InNaLi2Cl6 (space group #146), -1.6% equibiaxial strain in (10-10)
functional: HSE
calculated direct gap Eg,dir: 5.165 eV
strain-induced change in total energy: 1.633 meV atom⁻¹
average in-plane stress (tensile positive): -0.744 GPa